Computed values

Calculations on a (0 1 0) slab of monoclinic In3NPAs (Cm, monoclinic) (6.1 Å film) with r²SCAN yield an electron affinity of 4.3 eV.
With r²SCAN, we obtain for a (1 1 1) slab of fluorite-type cobalt disilicide (Fm-3m, cubic) (9.2 Å film) a density of states within about 0.2 eV of the Fermi level of 0.683 states/eV per atom.
Calculations on a (1 1 1) slab of fcc cobalt (10.0 Å film) with GGA-PBE yield a calculated band gap of 0.0 eV. When bulk Co (A1, Fm-3m) is measured, the band gap is 0 eV (metallic, no gap).
With HSE06, we obtain for a (1 1 0) slab of SC16 gallium arsenide (12.2 Å film) an electron affinity of 4.2 eV. Experimentally, GaAs (F-43m) has an electron affinity of 4.07 eV (single crystal, (110) face, photoelectric threshold minus gap).
With HSE06@PBE, we obtain for Ga substituting for Al in InAlO3 (R3c) (1 in 8) a calculated widest gap near the Fermi level of 4.179 eV and a calculated gap between filled and empty levels of 4.179 eV.
Calculations on a 2D slab of rhombohedral Bi2Te2Se (R-3m, rhombohedral) (1 layer) with PBE+D4 yield an electron affinity of 4.4 eV.
With LDA+SOC, we obtain for a 2D slab of hexagonal MoSeTe (P6_3mc, hexagonal) (2 layers) (remark: doubtful) an electron affinity of 3.7 eV.
Calculations on the point defect Se_Sb (site 2 of 6) in rhombohedral Ga7AsSb6 (R3m, rhombohedral) (5.56% Se) with r²SCAN yield a density of states within about 0.4 eV of the Fermi level of 0.084 states/eV per atom.
With optB88-vdW, we obtain for trigonal Fe2PdCo3Ni3 (P31m, trigonal) (remark: doubtful: it includes the strain energy of another functional's geometry) an energy of mixing from FeCoNi and PdCoNi in the P3m1 structure of -2.818 meV/atom.
With HSE06@PBE, we obtain for the neutral point defect In_Ga in trigonal ordered In0.75Ga0.25Te0.25Se0.75 (P3m1, trigonal) (32-atom cell) a calculated widest gap near the Fermi level of 0.887 eV and a calculated gap between filled and empty levels of 0.887 eV.
With GGA-PBE, we obtain for tetragonal Ba2RuNbO6 (P4/mmm, tetragonal) a density of states within about 0.4 eV of the Fermi level of 0.297 states/eV per atom, a spin polarisation near the Fermi level of -23.53 % and a largest spin moment on one atom of 0.791 μB.
Calculations on Si substituting for Al (site 1 of 2) in ScAl3N4 (Pmm2) (16.7% Si) with GGA-PBE (remark: doubtful) yield a net spin moment of the cell of 0.088 μB and a largest spin moment on one atom of 0.022 μB.
With RPBE, we obtain for TaWSe4 (P-6m2) a density of states within about 0.4 eV of the Fermi level of 0.362 states/eV per atom.
With GGA-PBE, we obtain for tetragonal ordered Sn0.75Si0.25 (P-4m2, tetragonal) an elastic Debye temperature of 238.3 K.
Calculations on a (11-20) slab of rhombohedral ordered Sn0.5Si0.5C (R3m, rhombohedral) (5.0 Å film) with PET-OMat-S (machine-learned potential) yield a surface energy of 1.8 J/m2.
Calculations on the neutral point defect Te_Zn in defect chalcopyrite zinc gallium telluride (I-4, tetragonal) (35-atom cell) with GGA-PBE yield a mean outward shift of the defect site's first shell of neighbours of 0.361 Å and a largest shift of a host atom of 0.504 Å.
With SCAN, we obtain for a (0 0 1) slab of monoclinic Cd2P3I (C2/c, monoclinic) (7.4 Å film) an electron affinity of 4.6 eV.
Calculations on hexagonal NbOSe (P6_3mc, hexagonal) with PBE+D3(BJ) yield a volume of 17 Å³/atom.
With RPBE, we obtain for a (1 0 0) slab of tetragonal ordered Cd0.8Hg0.2Te (I-4, tetragonal) (15.4 Å film) an electron affinity of 4.0 eV.
With r²SCAN, we obtain for the point defect Sb_Bi in tetragonal RbFe2Bi2 (I4/mmm, tetragonal) (25% Sb) a density of states within about 0.4 eV of the Fermi level of 0.450 states/eV per atom, a spin polarisation near the Fermi level of -24.94 %, a net spin moment of the cell of 10.13 μB and a largest spin moment on one atom of 2.649 μB.
With GGA-PBE, we obtain for a (11-20) slab of trigonal Cs2PdC2 (P-3m1, trigonal) (5.8 Å film) a calculated smallest direct gap of 1.152 eV.
With GGA-PBEsol, we obtain for Al substituting for Ti in TiO2 (P6222) (1 in 9) a substitution energy of 3.3 eV.
Calculations on a 2D slab of triclinic MnSb2F12 (P-1, triclinic) (1 layer) with HSE06 yield an electron affinity of 5.3 eV.
Calculations on monoclinic ordered YInGa1.5Al0.5N4 (Pm, monoclinic) with GGA-PBE yield a volume of 14 Å³/atom.